Q: What does r²SCAN give for ordered Sn0.25Ge0.5Si0.25O2 (space group C2/m, monoclinic) (+0.5% biaxial strain parallel to (001))?
A: The a-axis lattice constant is 8.826 angstrom, the lattice parameter b is 5.881 angstrom, the c-axis length is 4.448 angstrom, the density ρ is 6.044 g/cm^3, the mean NN distance is 1.845 angstrom and the shortest O–X distance (X in the first shell) is 1.777 angstrom.

Q: What does r²SCAN give for HfTiNbN3 (space group P-3m1, trigonal)?
A: The a-axis lattice constant is 3.112 angstrom, the c-axis length is 15.19 angstrom, the density ρ is 9.416 g/cm^3, the mean NN distance is 2.179 angstrom, the shortest N–X distance (X in the first shell) is 2.114 angstrom and the distance from N to its farthest first-shell neighbor is 2.233 angstrom.

Task: estimate the PBEsol result for CuGaOSe (space group R3m, rhombohedral).
Answer: a-axis lattice constant 3.538 angstrom, c-axis length 17.83 angstrom, density ρ 5.885 g/cm^3, mean NN distance 2.126 angstrom, shortest Cu–X distance (X in the first shell) 2.065 angstrom and distance from Cu to its farthest first-shell neighbor 2.294 angstrom

Q: What does PBEsol give for ordered K0.5Li0.5NbO3 (space group R32, rhombohedral) (under 6 GPa)?
A: The a-axis lattice constant is 5.387 angstrom, the c-axis length is 13.62 angstrom, the density ρ is 4.770 g/cm^3, the mean NN distance is 2.036 angstrom, the shortest K–X distance (X in the first shell) is 2.500 angstrom and the distance from K to its farthest first-shell neighbor is 2.888 angstrom.